MoLi$_{2}$NaF$_{6}$ [R$\bar{3}$, No. 148], -1.5% uniaxial strain along [0001]
functional: TASK
maximum local spin moment: 2.711 Bohr magnetons